Simulation summary

We ran rev-vdW-DF2 on atomic I adsorbed on Rh(111) precovered with 1.3 hfac per nm² (1.57 nm² cell, hfac: hexafluoroacetylacetonate) and found that its minimum bond length from adsorbed-species iodine to surface rhodium is 2.65 Å.